Simulation summary

Cd5TeS4 (I-4m2), electrons
functional: HSE06+SOC
thermoelectric power at 600 K and a carrier density of 1e+18 cm⁻³: -344 μV K⁻¹
thermoelectric power at 600 K and a carrier density of 1e+19 cm⁻³: -163 μV K⁻¹
thermoelectric power at 600 K and a carrier density of 1e+20 cm⁻³: -51 μV K⁻¹

C1 N1 Ti2 (P4/mmm, tetragonal)
functional: DFT (r2SCAN)
relative increase in electrical resistivity with temperature at 300 K: 0.48 % per K
electrical resistivity at 77 K: 0.89 micro-ohm cm
8 nm wire resistivity at 300 K along the best of three axes: 19 micro-ohm cm
electronic mean free path λ at T = 300 K weighted by contribution to the current: 6.7 nm
Drude relaxation time at 300 K: 9.0 fs
electronic thermal conductivity from the Wiedemann–Franz law at 300 K: 48 W/(m·K)

Ge1 Mn1 Se3 (R-3, rhombohedral)
functional: r2SCAN+rVV10
square root of the per-axis mean-square displacement (MSD) of Mn at 298 K: 0.111 Å
square root of the per-axis mean-square displacement (MSD) of Ge at 298 K: 0.109 Å
square root of the per-axis mean-square displacement (MSD) of Se at 298 K: 0.115 Å

SrCaAuAs (F-43m)
functional: r2SCAN+rVV10
F_vib including zero-point energy at 50 K: 18 meV per atom
F_vib including zero-point energy at 100 K: 11 meV per atom
F_vib including zero-point energy at 200 K: -19 meV per atom
F_vib including zero-point energy at 298 K: -60 meV per atom
F_vib including zero-point energy at 600 K: -232 meV per atom
F_vib including zero-point energy at 1000 K: -519 meV per atom

Cu1 Hf1 Se3 Tl1 (Cmcm, orthorhombic)
functional: DFT (r2SCAN)
static εr: 44.9

YAgSe2 (P212121)
functional: DFT (r2SCAN)
highest phonon frequency ω_max: 229 cm^-1
highest Γ-point LO phonon wavenumber: 229 cm^-1
DOS-weighted average phonon frequency ωav: 118 cm^-1
Debye temperature from the mean lattice vibrational frequency: 227 K
largest gap in the phonon spectrum: 0 cm^-1
zero-point energy: 22.0 meV per atom

HgCd3Te4 (I-42m)
functional: r2SCAN+rVV10
root-mean-square displacement of mercury along the c axis at 298 K: 0.187 Å
298 K rms displacement ⟨u_⊥c²⟩^(1/2) of mercury atoms: 0.188 Å
root-mean-square displacement of cadmium along the c axis at 298 K: 0.161 Å
298 K rms displacement ⟨u_⊥c²⟩^(1/2) of cadmium atoms: 0.162 Å
root-mean-square displacement of tellurium along the c axis at 298 K: 0.138 Å
298 K rms displacement ⟨u_⊥c²⟩^(1/2) of tellurium atoms: 0.140 Å

CaBi2Ta2O9 (Cmc21)
functional: DFT (r2SCAN)
refractive index na (E ∥ a): 2.269
refractive index for light polarized along the b axis: 2.293
n (E ∥ c): 2.275

Ag1 Al3 As2 Se2 (P-4m2, tetragonal), conduction-band electrons
functional: HSE06+SOC
thermoelectric power at 300 K and a carrier density of 1e+18 cm⁻³: -269 μV K⁻¹
thermoelectric power at 300 K and a carrier density of 1e+19 cm⁻³: -115 μV K⁻¹
thermoelectric power at 300 K and a carrier density of 1e+20 cm⁻³: -74 μV K⁻¹

As3 Bi1 S6 (P21/m, monoclinic), conduction-band electrons
functional: r2SCAN+SOC
remark: The undoped crystal's own electrons and holes change the coefficient by 10 μV/K or more up to 10¹⁸ per cm³ at 900 K, and the second set's often at heavier doping and lower temperature too. Those values hang on the gap, and on giving electrons and holes the same relaxation time. r2SCAN usually makes a gap too narrow. HSE06 gives these bands a gap of 1.26 eV
maximum PF/τ at 300 K: 7.8 ×10¹⁰ W/(m K² s)
maximum PF/τ at 600 K: 13 ×10¹⁰ W/(m K² s)
maximum PF/τ at 900 K: 19 ×10¹⁰ W/(m K² s)

O7 Rb6 Si2 (P21/c, monoclinic)
functional: DFT (r2SCAN)
square root of the per-axis mean-square displacement (MSD) of Rb at 0 K: 0.050 Å
square root of the per-axis mean-square displacement (MSD) of Si at 0 K: 0.045 Å
square root of the per-axis mean-square displacement (MSD) of O at 0 K: 0.068 Å

Al4 Co5 Si1 (P4/mmm, tetragonal)
functional: DFT (r2SCAN)
average vibrational frequency of the cobalt atoms: 226 cm^-1
average vibrational frequency of the aluminum atoms: 335 cm^-1
average vibrational frequency of the silicon atoms: 319 cm^-1

Ag1 Fe3 H6 O14 S2 (R-3m, rhombohedral)
functional: r2SCAN+U
square root of the per-axis mean-square displacement (MSD) of Ag at 0 K: 0.058 Å
square root of the per-axis mean-square displacement (MSD) of Fe at 0 K: 0.042 Å
square root of the per-axis mean-square displacement (MSD) of H at 0 K: 0.135 Å
square root of the per-axis mean-square displacement (MSD) of S at 0 K: 0.042 Å
square root of the per-axis mean-square displacement (MSD) of O at 0 K: 0.062 Å

KTl4I5 (Immm)
functional: r2SCAN+rVV10
rms displacement of I along the a axis at 298 K: 0.178 Å
square root of the b-axis mean-square displacement of I at 298 K: 0.196 Å
root-mean-square displacement of iodine along the c axis at 298 K: 0.183 Å

Ag1 O3 Ta1 (R-3c, rhombohedral), free holes
functional: r2SCAN+SOC
maximum PF/τ at 300 K: 27 ×10¹⁰ W/(m K² s)
maximum PF/τ at 600 K: 30 ×10¹⁰ W/(m K² s)
maximum PF/τ at 900 K: 29 ×10¹⁰ W/(m K² s)

hexagonal La(OH)3
functional: DFT (r2SCAN)
square root of the per-axis mean-square displacement (MSD) of La at 0 K: 0.035 Å
square root of the per-axis mean-square displacement (MSD) of O at 0 K: 0.067 Å
square root of the per-axis mean-square displacement (MSD) of H at 0 K: 0.164 Å